Within PET-MAD, harmonic, on a structure that the potential relaxed and DFT didn't, Ta3Sb4 (C2/m, monoclinic) is found to have a lowest Γ-point optical phonon frequency from a machine-learned potential (negative if imaginary) of 12 cm⁻¹, a highest Γ-point phonon frequency without LO-TO splitting (machine-learning potential) of 210 cm⁻¹, a phonon ω_min over cell-doubling q (ML potential, < 0 if imaginary) of 6 cm⁻¹, a wavenumber of the largest imaginary mode from a machine-learned force field (written as negative, 0 if absent) of 0 cm⁻¹, a phonon ω_max (MLIP) of 214 cm⁻¹ and a first moment of the normalised phonon DOS from a machine-learned potential of 132 cm⁻¹.
Within a learned potential, harmonic, on a structure that the potential relaxed and DFT didn't, CoPd5Ge2Si (Amm2) is found to have a lowest Γ-point optical phonon frequency from a machine-learned potential (negative if imaginary) of 72 cm⁻¹, a highest Γ-point phonon frequency without LO-TO splitting (machine-learning potential) of 377 cm⁻¹, a phonon ω_min over cell-doubling q (ML potential, < 0 if imaginary) of -50 cm⁻¹, a wavenumber of the largest imaginary mode from a machine-learned force field (written as negative, 0 if absent) of -50 cm⁻¹ and a phonon ω_max (MLIP) of 433 cm⁻¹.
Within PET-OMat, harmonic, on a structure that the potential relaxed and DFT didn't, TaFe2Rh (P4/mmm, tetragonal) is found to have a lowest Γ-point optical phonon frequency from a machine-learned potential (negative if imaginary) of 34 cm⁻¹, a highest Γ-point phonon frequency without LO-TO splitting (machine-learning potential) of 296 cm⁻¹, a phonon ω_min over cell-doubling q (ML potential, < 0 if imaginary) of 16 cm⁻¹, a wavenumber of the largest imaginary mode from a machine-learned force field (written as negative, 0 if absent) of 0 cm⁻¹, a phonon ω_max (MLIP) of 300 cm⁻¹ and a first moment of the normalised phonon DOS from a machine-learned potential of 173 cm⁻¹.
Zn2HfO4 (Pnnm, orthorhombic) was studied in PET-MAD, harmonic, on a structure that the potential relaxed and DFT didn't, where its lowest Γ-point optical phonon frequency from a machine-learned potential (negative if imaginary) equals 40 cm⁻¹, its highest Γ-point phonon frequency without LO-TO splitting (machine-learning potential) equals 729 cm⁻¹, its phonon ω_min over cell-doubling q (ML potential, < 0 if imaginary) equals 26 cm⁻¹, its wavenumber of the largest imaginary mode from a machine-learned force field (written as negative, 0 if absent) equals 0 cm⁻¹, its phonon ω_max (MLIP) equals 749 cm⁻¹ and its first moment of the normalised phonon DOS from a machine-learned potential equals 333 cm⁻¹.
PbZr3O2 (Pc, monoclinic) was studied in PET-OMat, harmonic, on a structure that the potential relaxed and DFT didn't, where its lowest Γ-point optical phonon frequency from a machine-learned potential (negative if imaginary) equals 11 cm⁻¹, its highest Γ-point phonon frequency without LO-TO splitting (machine-learning potential) equals 791 cm⁻¹, its phonon ω_min over cell-doubling q (ML potential, < 0 if imaginary) equals -2 cm⁻¹ and its phonon ω_max (MLIP) equals 791 cm⁻¹.
Ba3CaGeN4 (P2_12_12_1, orthorhombic) was studied in PET-MAD, harmonic, on a structure that the potential relaxed and DFT didn't, where its lowest Γ-point optical phonon frequency from a machine-learned potential (negative if imaginary) equals 39 cm⁻¹, its highest Γ-point phonon frequency without LO-TO splitting (machine-learning potential) equals 614 cm⁻¹, its phonon ω_min over cell-doubling q (ML potential, < 0 if imaginary) equals 27 cm⁻¹, its wavenumber of the largest imaginary mode from a machine-learned force field (written as negative, 0 if absent) equals 0 cm⁻¹, its phonon ω_max (MLIP) equals 614 cm⁻¹ and its first moment of the normalised phonon DOS from a machine-learned potential equals 262 cm⁻¹.
Within PET-MAD, harmonic, on a structure that the potential relaxed and DFT didn't, Cu2CoSe3 (P321, trigonal) is found to have a lowest Γ-point optical phonon frequency from a machine-learned potential (negative if imaginary) of -34 cm⁻¹, a highest Γ-point phonon frequency without LO-TO splitting (machine-learning potential) of 297 cm⁻¹, a phonon ω_min over cell-doubling q (ML potential, < 0 if imaginary) of -34 cm⁻¹, a wavenumber of the largest imaginary mode from a machine-learned force field (written as negative, 0 if absent) of -34 cm⁻¹ and a phonon ω_max (MLIP) of 297 cm⁻¹.
Cu3VO3 (P-3, trigonal) was studied in PET-MAD, harmonic, on a structure that the potential relaxed and DFT didn't, where its lowest Γ-point optical phonon frequency from a machine-learned potential (negative if imaginary) equals 9 cm⁻¹, its highest Γ-point phonon frequency without LO-TO splitting (machine-learning potential) equals 736 cm⁻¹, its phonon ω_min over cell-doubling q (ML potential, < 0 if imaginary) equals 3 cm⁻¹, its wavenumber of the largest imaginary mode from a machine-learned force field (written as negative, 0 if absent) equals 0 cm⁻¹, its phonon ω_max (MLIP) equals 737 cm⁻¹ and its first moment of the normalised phonon DOS from a machine-learned potential equals 291 cm⁻¹.
MnRuO3(SO4) (P-1) was studied in PET-OMat, harmonic, on a structure that the potential relaxed and DFT didn't, where its lowest Γ-point optical phonon frequency from a machine-learned potential (negative if imaginary) equals 42 cm⁻¹, its highest Γ-point phonon frequency without LO-TO splitting (machine-learning potential) equals 1155 cm⁻¹, its phonon ω_min over cell-doubling q (ML potential, < 0 if imaginary) equals 21 cm⁻¹, its wavenumber of the largest imaginary mode from a machine-learned force field (written as negative, 0 if absent) equals 0 cm⁻¹, its phonon ω_max (MLIP) equals 1189 cm⁻¹ and its first moment of the normalised phonon DOS from a machine-learned potential equals 431 cm⁻¹.
RuPd3P5 (Pc) was studied in PET-MAD, harmonic, on a structure that the potential relaxed and DFT didn't, where its lowest Γ-point optical phonon frequency from a machine-learned potential (negative if imaginary) equals 19 cm⁻¹, its highest Γ-point phonon frequency without LO-TO splitting (machine-learning potential) equals 476 cm⁻¹, its phonon ω_min over cell-doubling q (ML potential, < 0 if imaginary) equals 10 cm⁻¹, its wavenumber of the largest imaginary mode from a machine-learned force field (written as negative, 0 if absent) equals 0 cm⁻¹, its phonon ω_max (MLIP) equals 476 cm⁻¹ and its first moment of the normalised phonon DOS from a machine-learned potential equals 239 cm⁻¹.
SrY2ZnO5 (Pnma) was studied in PET-MAD, harmonic, on a structure that the potential relaxed and DFT didn't, where its lowest Γ-point optical phonon frequency from a machine-learned potential (negative if imaginary) equals -66 cm⁻¹, its highest Γ-point phonon frequency without LO-TO splitting (machine-learning potential) equals 636 cm⁻¹, its phonon ω_min over cell-doubling q (ML potential, < 0 if imaginary) equals -61 cm⁻¹, its wavenumber of the largest imaginary mode from a machine-learned force field (written as negative, 0 if absent) equals -66 cm⁻¹ and its phonon ω_max (MLIP) equals 648 cm⁻¹.
Within PET-MAD, harmonic, on a structure that the potential relaxed and DFT didn't, Ca4AuSb3 (Cc, monoclinic) is found to have a lowest Γ-point optical phonon frequency from a machine-learned potential (negative if imaginary) of 29 cm⁻¹, a highest Γ-point phonon frequency without LO-TO splitting (machine-learning potential) of 231 cm⁻¹, a phonon ω_min over cell-doubling q (ML potential, < 0 if imaginary) of 14 cm⁻¹, a wavenumber of the largest imaginary mode from a machine-learned force field (written as negative, 0 if absent) of 0 cm⁻¹, a phonon ω_max (MLIP) of 231 cm⁻¹ and a first moment of the normalised phonon DOS from a machine-learned potential of 118 cm⁻¹.
AgAuRu2Se5 (Pca2_1, orthorhombic) was studied in PET-MAD, harmonic, on a structure that the potential relaxed and DFT didn't, where its lowest Γ-point optical phonon frequency from a machine-learned potential (negative if imaginary) equals 12 cm⁻¹, its highest Γ-point phonon frequency without LO-TO splitting (machine-learning potential) equals 253 cm⁻¹, its phonon ω_min over cell-doubling q (ML potential, < 0 if imaginary) equals 4 cm⁻¹, its wavenumber of the largest imaginary mode from a machine-learned force field (written as negative, 0 if absent) equals 0 cm⁻¹, its phonon ω_max (MLIP) equals 257 cm⁻¹ and its first moment of the normalised phonon DOS from a machine-learned potential equals 158 cm⁻¹.
Ta2WO7 (P2_1/c, monoclinic) was studied in PET-MAD, harmonic, on a structure that the potential relaxed and DFT didn't, where its lowest Γ-point optical phonon frequency from a machine-learned potential (negative if imaginary) equals 20 cm⁻¹, its highest Γ-point phonon frequency without LO-TO splitting (machine-learning potential) equals 917 cm⁻¹, its phonon ω_min over cell-doubling q (ML potential, < 0 if imaginary) equals 10 cm⁻¹, its wavenumber of the largest imaginary mode from a machine-learned force field (written as negative, 0 if absent) equals 0 cm⁻¹, its phonon ω_max (MLIP) equals 930 cm⁻¹ and its first moment of the normalised phonon DOS from a machine-learned potential equals 367 cm⁻¹.
Within PET-MAD, harmonic, on a structure that the potential relaxed and DFT didn't, Sr2La2O5 (P2_1/m, monoclinic) is found to have a lowest Γ-point optical phonon frequency from a machine-learned potential (negative if imaginary) of 13 cm⁻¹, a highest Γ-point phonon frequency without LO-TO splitting (machine-learning potential) of 544 cm⁻¹, a phonon ω_min over cell-doubling q (ML potential, < 0 if imaginary) of 7 cm⁻¹ and a phonon ω_max (MLIP) of 545 cm⁻¹.
CuInO (P3, trigonal) was studied in PET-MAD, harmonic, on a structure that the potential relaxed and DFT didn't, where its lowest Γ-point optical phonon frequency from a machine-learned potential (negative if imaginary) equals 19 cm⁻¹, its highest Γ-point phonon frequency without LO-TO splitting (machine-learning potential) equals 642 cm⁻¹, its phonon ω_min over cell-doubling q (ML potential, < 0 if imaginary) equals 9 cm⁻¹, its wavenumber of the largest imaginary mode from a machine-learned force field (written as negative, 0 if absent) equals 0 cm⁻¹, its phonon ω_max (MLIP) equals 642 cm⁻¹ and its first moment of the normalised phonon DOS from a machine-learned potential equals 241 cm⁻¹.
Within PET-MAD, harmonic, on a structure that the potential relaxed and DFT didn't, SrNb2O5 (P2/m) is found to have a lowest Γ-point optical phonon frequency from a machine-learned potential (negative if imaginary) of 67 cm⁻¹, a highest Γ-point phonon frequency without LO-TO splitting (machine-learning potential) of 702 cm⁻¹, a phonon ω_min over cell-doubling q (ML potential, < 0 if imaginary) of 39 cm⁻¹, a wavenumber of the largest imaginary mode from a machine-learned force field (written as negative, 0 if absent) of 0 cm⁻¹, a phonon ω_max (MLIP) of 795 cm⁻¹ and a first moment of the normalised phonon DOS from a machine-learned potential of 311 cm⁻¹.
Within PET-MAD, harmonic, on a structure that the potential relaxed and DFT didn't, GaNbSbO5 (P-1, triclinic) is found to have a lowest Γ-point optical phonon frequency from a machine-learned potential (negative if imaginary) of 17 cm⁻¹, a highest Γ-point phonon frequency without LO-TO splitting (machine-learning potential) of 826 cm⁻¹, a phonon ω_min over cell-doubling q (ML potential, < 0 if imaginary) of 10 cm⁻¹, a wavenumber of the largest imaginary mode from a machine-learned force field (written as negative, 0 if absent) of 0 cm⁻¹, a phonon ω_max (MLIP) of 840 cm⁻¹ and a first moment of the normalised phonon DOS from a machine-learned potential of 347 cm⁻¹.
Within PET-OMat, harmonic, on a structure that the potential relaxed and DFT didn't, Yb2MoN4 (Pnma, orthorhombic) is found to have a lowest Γ-point optical phonon frequency from a machine-learned potential (negative if imaginary) of 69 cm⁻¹, a highest Γ-point phonon frequency without LO-TO splitting (machine-learning potential) of 851 cm⁻¹, a phonon ω_min over cell-doubling q (ML potential, < 0 if imaginary) of 50 cm⁻¹, a wavenumber of the largest imaginary mode from a machine-learned force field (written as negative, 0 if absent) of 0 cm⁻¹, a phonon ω_max (MLIP) of 860 cm⁻¹ and a first moment of the normalised phonon DOS from a machine-learned potential of 354 cm⁻¹.
Within PET-OMat, harmonic, on a structure that the potential relaxed and DFT didn't, VMoF8 (P21/c) is found to have a lowest Γ-point optical phonon frequency from a machine-learned potential (negative if imaginary) of 11 cm⁻¹, a highest Γ-point phonon frequency without LO-TO splitting (machine-learning potential) of 688 cm⁻¹, a phonon ω_min over cell-doubling q (ML potential, < 0 if imaginary) of 7 cm⁻¹, a wavenumber of the largest imaginary mode from a machine-learned force field (written as negative, 0 if absent) of 0 cm⁻¹, a phonon ω_max (MLIP) of 715 cm⁻¹ and a first moment of the normalised phonon DOS from a machine-learned potential of 282 cm⁻¹.
Within PET-MAD, harmonic, on a structure that the potential relaxed and DFT didn't, Mg4HgO5 (R-3m, rhombohedral) is found to have a lowest Γ-point optical phonon frequency from a machine-learned potential (negative if imaginary) of 81 cm⁻¹, a highest Γ-point phonon frequency without LO-TO splitting (machine-learning potential) of 783 cm⁻¹, a phonon ω_min over cell-doubling q (ML potential, < 0 if imaginary) of -16 cm⁻¹ and a phonon ω_max (MLIP) of 801 cm⁻¹.
Zr3BN5 (Pnma, orthorhombic) was studied in PET-MAD, harmonic, on a structure that the potential relaxed and DFT didn't, where its lowest Γ-point optical phonon frequency from a machine-learned potential (negative if imaginary) equals 42 cm⁻¹, its highest Γ-point phonon frequency without LO-TO splitting (machine-learning potential) equals 1259 cm⁻¹, its phonon ω_min over cell-doubling q (ML potential, < 0 if imaginary) equals 36 cm⁻¹, its wavenumber of the largest imaginary mode from a machine-learned force field (written as negative, 0 if absent) equals 0 cm⁻¹, its phonon ω_max (MLIP) equals 1259 cm⁻¹ and its first moment of the normalised phonon DOS from a machine-learned potential equals 444 cm⁻¹.
La2Mg2Te5 (P-4m2, tetragonal) was studied in PET-MAD, harmonic, on a structure that the potential relaxed and DFT didn't, where its lowest Γ-point optical phonon frequency from a machine-learned potential (negative if imaginary) equals 35 cm⁻¹, its highest Γ-point phonon frequency without LO-TO splitting (machine-learning potential) equals 287 cm⁻¹, its phonon ω_min over cell-doubling q (ML potential, < 0 if imaginary) equals 18 cm⁻¹, its wavenumber of the largest imaginary mode from a machine-learned force field (written as negative, 0 if absent) equals 0 cm⁻¹, its phonon ω_max (MLIP) equals 287 cm⁻¹ and its first moment of the normalised phonon DOS from a machine-learned potential equals 121 cm⁻¹.
Within PET-MAD, harmonic, on a structure that the potential relaxed and DFT didn't, Ir2PdGe (Cm, monoclinic) is found to have a lowest Γ-point optical phonon frequency from a machine-learned potential (negative if imaginary) of 10 cm⁻¹, a highest Γ-point phonon frequency without LO-TO splitting (machine-learning potential) of 284 cm⁻¹, a phonon ω_min over cell-doubling q (ML potential, < 0 if imaginary) of 4 cm⁻¹, a wavenumber of the largest imaginary mode from a machine-learned force field (written as negative, 0 if absent) of 0 cm⁻¹, a phonon ω_max (MLIP) of 284 cm⁻¹ and a first moment of the normalised phonon DOS from a machine-learned potential of 137 cm⁻¹.